Within SCAN+rVV10, a Sr5Ga2(001) slab (#15) (12.1 Å thin film) (remark: doubtful: it includes the strain energy of another functional's geometry) is found to have a surface energy γ of 0.65 J m-2.